Calculations on VNi (space group Pm-3m) with RPA@PBEsol (remark: doubtful: it includes the strain energy of another functional's geometry) yield an E_f of 0.00 eV/atom. Calculations on BaNi₂O₇Ti₂ (space group I4/mmm, No. 139) with DFT (PBEsol) (remark: not the ground state) yield a density of states N(E) averaged over approximately E_F ± 0.4 eV of 0.203 states/eV per atom, a spin polarisation in the vicinity of the Fermi level of 1.40 % and a largest single-site spin moment (m_max) of 1.428 μB.